Calculated properties

Task: estimate the DFT-LDA result for Pt2Ge5 [C2/c].
Answer: mass density 10.41 g/cc, energy above the convex hull of competing phases 52 meV atom⁻¹ and D(E_F) 0.24 per eV per atom

Q: What does revTPSS give for Ta3Cr8Al [P3m1]?
A: The magnetization M is 0.00 μ_B/atom.

Task: estimate the r2SCAN meta-GGA result for the Hf3TaGa2(111) surface [Fmm2] (remark: on the second side of (111), next to Hf and Ta).
Answer: final-state energy for H2 dissociation onto adjacent sites (r2SCAN) -1.57 eV

Task: estimate the r2SCAN meta-GGA result for 1T-HfS2 [P-3m1].
Answer: electronic contribution to the dielectric constant 7.51
When it is measured, the electronic permittivity is 6.2 (in the basal plane, infrared reflectivity).

Q: What does HSE06 hybrid DFT give for CaZrSi2O7 [C2]?
A: The computed smallest valence-to-conduction band separation at the same k-point is 6.64 eV.

Q: What does r2SCAN, against HSE06's band edges give for Cr on P's site in Mg2PN3 [Cmc21]?
A: The donor transition level below the conduction band minimum is 4.06 eV, the acceptor CTL w.r.t. VBM is 2.44 eV and the ionisation energy of the defect's deepest level with respect to the closer band edge is 2.44 eV.

Q: What does r2SCAN meta-GGA give for Cs2In4O7 [P-31m]?
A: The volume per atom is 16.3 Å³/atom.

Q: What does r2SCAN meta-GGA give for CaAu [Cmcm]?
A: The modulus of rigidity is 20 GPa and the modulus of elasticity is 53 GPa.

Task: estimate the band alignment in G0W0 (on r2SCAN's bands) result for the wurtzite-kesterite Ag2ZnSiS4(010) surface (atoms: as cut).
Answer: quasiparticle ionisation energy (IE) from G_0W_0 6.37 eV and depth of the G0W0 quasiparticle conduction band edge below the vacuum level 3.24 eV

Task: estimate the HSE06 hybrid DFT result for Sr3Ga3TaSi2O14 [P321].
Answer: computed smallest valence-to-conduction band separation at the same k-point 5.90 eV and computed E_g^SOC 5.81 eV

Q: What does r2SCAN meta-GGA give for NaAu2Zn3 [P6/mmm]?
A: The magnetization M is 0.00 μ_B/atom.

Q: What does HSE06 hybrid DFT give for In7OsV8O32 [C2/m]?
A: The computed energy gap is 1.49 eV.

Task: estimate the optB86b-vdW result for AsS2 [C2/m].
Answer: interlayer slip barrier per unit area 1.60 meV/Å² and interlayer sliding barrier (at the harder gap if there are two) 1.60 meV/Å²

Task: estimate the r2SCAN meta-GGA result for AgAuO2 [P21/c].
Answer: volume per atom 14.5 Å³/atom

Task: estimate the r2SCAN+rVV10 result for Ti5Pd [Cmmm].
Answer: elongation of the Wulff shape 1.04, equilibrium morphology flatness 1, percentage of total facet area from the dominant form in the equilibrium morphology 26 %, average surface energy of the equilibrium crystal shape 2.194 J m-2, nanoparticle formation energy (size 5 nm) 0.099 eV atom⁻¹ and equilibrium morphology sphericity 0.97

Task: estimate the r2SCAN+rVV10 result for AuSbTe [C2/c].
Answer: elongation of the Wulff shape 1.09, equilibrium morphology flatness 1.57, percentage of total facet area from the dominant form in the equilibrium morphology 45 %, average surface energy of the equilibrium crystal shape 0.51 J m-2, nanoparticle formation energy (size 5 nm) -0.001 eV atom⁻¹ and equilibrium morphology sphericity 0.88